| Compound | System | Functional | Remark | Result |
|---|---|---|---|---|
| bare TiN(100) | surface Ti atom (bonded to 5 N, and to Cl of the adsorbate; 0.1 Å below the adsorbate-free surface's top heavy atom; one of 3 alike) beside intact adsorbed SiMeCl3, coverage 0.86 per nm² | PBEsol ΔSCF on r2SCAN+rVV10 geometries | its lab check passed, but had no case like this; its calibration, in a metal, may not carry over; at best metastable, as a reacted form is lower | binding energy of the Ti 2p3/2 photoemission line (zero at the Fermi level, calibrated using one measured line) 454.79 eV |
| uncovered (0001) face of titanium | surface Ti atom (bonded to H and 10 Ti; 0.2 Å below the adsorbate-free surface's top heavy atom) beside reacted acetylacetone (enol) (split into C5H7O (on Ti), O (on Ti) and H (on Ti)), at a coverage of 0.84/nm² | r2SCAN ΔSCF on r2SCAN+rVV10 geometries | its lab check passed, but had no case like this; other products may be lower | binding energy of the Ti 2p3/2 photoemission line (zero at the Fermi level, calibrated using one measured line) 453.48 eV; ΔE_B(Ti 2p3/2) relative to the substrate line -0.24 eV; Ti 2p3/2 initial-state shift vs. the substrate line -0.13 eV; final-state (screening) contribution to the Ti 2p3/2 binding energy shift from the substrate line -0.11 eV |
| clean C54 TiSi2(001) surface | surface Ti atom (bonded to 8 Si, and to C and Ru of the adsorbate; level with the adsorbate-free surface's top heavy atom; one of 2 alike) beside intact adsorbed RuCp2, at a coverage of 0.64/nm² | PBEsol ΔSCF on r2SCAN+rVV10 geometries | its lab check passed, but had no case like this; the thin slab distorts; the surface is metastable, as it has a lower form; partly dissociated, with a bond stretched by over 18%; its calibration, in a metal, may not carry over; a bond of the surface opens | binding energy of the Ti 2p3/2 photoemission line (zero at the Fermi level, calibrated using one measured line) 453.97 eV |
| clean rutile TiO2(110) | surface Ti atom (bonded to 4 O, and to 2 F of the adsorbate; 1.2 Å below the adsorbate-free surface's top heavy atom; Ti-O 1.82 to 2.00 Å, Ti-adsorbate F 1.87 to 2.13 Å) beside reacted MoF6 (split into F4MoO (with O from the slab, on O and Ti) and 2 × F (on Ti)), at a coverage of 0.87/nm² | r2SCAN ΔSCF on r2SCAN+rVV10 geometries | its lab check passed, but had no case like this; its calibration, in a metal, may not carry over; other products may be lower; less sure, as electrons probably drifted into a level that the hole pulls down; less sure for a transition metal in a compound | E_B(Ti 2p3/2) (adsorbate-free surface E_vac = 0, calibrated to one experimental line) 464.24 eV |